DFT results

DFT (PBEsol) run on ordered Cs₀.₅K₀.₅AgTe (P-3m1) finished: atomic volume = 33.4 A^3/atom